| Crystal | Symmetry | Functional | Remark | ΔE_f [eV/atom] |
|---|---|---|---|---|
| Rh-Al compound Rh₃Al₅ | Fmm2, no. 42 | rVV10 | doubtful: it includes the strain energy of another functional's geometry | -0.64 |
| Nb-Ru-Co compound Nb₂Ru₃Co | R3̄m, no. 166 | DFT (PBEsol) | - | -0.08 |
| Sc-Y-Pt compound ScYPt₂ | Amm2, no. 38 | SCAN+rVV10 | doubtful: it includes the strain energy of another functional's geometry | -1.41 |
| strontium lead telluride SrPb₂Te₃ | P3̄m1, no. 164 | rSCAN | - | -0.99 |
| Nb-Ta-Mo compound Nb₂TaMo₂ | I4/mmm, no. 139 | PET-OMat-S (machine-learned potential) | - | -0.05 |
| HgCd₂SSe₂ | Cmc2₁, no. 36 | PET-MAD-S 1.6 (machine-learned potential) | - | -0.60 |
| AlIn₃As₂Sb₂ | Cmm2, no. 35 | PBEsol+D3(BJ) | - | -0.06 |
| In₄GaAs₃Sb₂ | R3m, no. 160 | vdW-DF2 | - | -0.18 |
| Ag₂GeTe₂O | Cmc2₁, no. 36 | r²SCAN+rVV10 | - | -0.43 |
| lithium beryllium phosphide LiBeP | R3̄m, no. 166 | SCAN+rVV10 | doubtful: the cell isn't fully relaxed | -0.65 |
| AgVO₃ (silver metavanadate) | R3̄, no. 148 | DFT (PBEsol) | - | -1.67 |
| potassium lithium telluride KLiTe | P6₃/mmc, no. 194 | DFT (PBEsol) | - | -1.02 |
| GeSi₅C₂ | Amm2, no. 38 | DFT-LDA | doubtful: it includes the strain energy of another functional's geometry | 0.32 |
| Sr-Mg-Sn-Al compound SrMgSn₂Al | I4̄m2, no. 119 | r²SCAN+SOC | - | -0.38 |
| zinc aluminum titanium oxide ZnAl₂TiO₆ | R3, no. 146 | r²SCAN+D3(BJ) | - | -2.98 |
| aluminum gallium nitride Al₄GaN₅ | Immm, no. 71 | PET-MAD-S 1.6 (machine-learned potential) | - | -1.23 |
| CsRb3Ca4As2Sb2 | I4mm | DFT (PBEsol) | - | -0.83 |
| MgIn2Se4 | I-42m | PET-OMat-S+D3(BJ) (machine-learned potential) | - | -0.72 |
| barium calcium gold arsenide BaCaAuAs | F4̄3m, no. 216 | WC | - | -0.91 |
| BiLaNa₂Te₂S₂ | P2/m, no. 10 | PET-OMat-S (machine-learned potential) | - | -1.11 |
| Mg6ZrSn | Amm2 | PET-OMat-S (machine-learned potential) | - | -0.05 |
| BaCdAgGe2 | I-4m2 | r²SCAN+D3(BJ) | - | -0.42 |
| Sr-Zn-Cd-Bi compound Sr₄ZnCdBi₄ | Cm, no. 8 | SevenNet-l3i5+D3(BJ) (machine-learned potential) | doubtful: it relaxed to a cell whose proportions differ from the given one's by over 8% | -0.69 |
| V-Cu compound V₃Cu | Cmmm, no. 65 | HSE06 hybrid DFT | - | 0.01 |